Calculated properties

(110) hafnium monosulfide surface in I41md, 11.9 Å thick by r2SCAN meta-GGA -> ionisation energy 2.84 eV